Computed values

We ran HSEsol+SOC on tetragonal Cu-Au-In compound CuAuIn₄ (space group P4/mmm) and found that its density of states within about 0.2 eV of the Fermi level is 0.325 states/eV per atom.

We ran DFT-r2SCAN on trigonal calcium cobalt oxide (CaCo₂O₆) (space group P3̄1m) (+2.25% strain along the [112̄0] axis, no transverse cell relaxation) (remark: doubtful: the cells may differ in a second way, such as a distortion that only some of them made, so their differences needn't come from the stated change) and found that its density of states within about 0.2 eV of the Fermi level is 0.468 states/eV per atom and its energy relative to the unstrained cell is 3.131 meV/atom.

When orthorhombic titanium indium boride (Ti₃InB₄) (space group Pmmm) (using the Sc₃InB₄ cell parameters) is calculated with r²SCAN+SOC, the density of states within about 0.2 eV of the Fermi level is 0.402 states/eV per atom.

We ran PBEsol+SOC on Zr2As (space group I4/mmm) (-1% uniaxial strain along [001]) and found that its density of states within about 0.2 eV of the Fermi level is 0.622 states/eV per atom.

We ran r²SCAN+SOC on V2PdAsS4 (space group P-3m1) and found that its density of states within about 0.2 eV of the Fermi level is 0.476 states/eV per atom.

When hexagonal zirconium aluminum carbide (Zr₅AlC₂) (space group P6̄m2) is calculated with DFT-r2SCAN, the density of states within about 0.2 eV of the Fermi level is 0.391 states/eV per atom.

When B2 RuAl (space group Pm3̄m) is calculated with WC, the density of states within about 0.2 eV of the Fermi level is 0.781 states/eV per atom, the mean Fermi velocity is 5.650 10⁵ m/s, the Drude plasma energy (mean over directions) is 7.861 eV and the resistivity times mean free path, ρλ (mean over directions) is 5.535 10⁻¹⁶ Ω m².

When tetragonal strontium gold copper silicide (SrAuCuSi₂) (space group I4̄m2) (ε_[001] = -0.8%, uniaxial) is calculated with MS0, the density of states within about 0.2 eV of the Fermi level is 0.300 states/eV per atom, the energy relative to the unstrained cell is 0.571 meV/atom and the uniaxial stress, positive in tension is -1.291 GPa.